Simulation summary

PBE gives ordered CoGe0.5Si0.5 (space group P21, No. 4) a mean first-shell distance ⟨R⟩ for the Co site of 2.537 Å. PBE predicts that ordered CoS0.5Se0.5 (space group P21/m, No. 11) has a mean first-shell distance ⟨R⟩ for the Co site of 2.405 Å.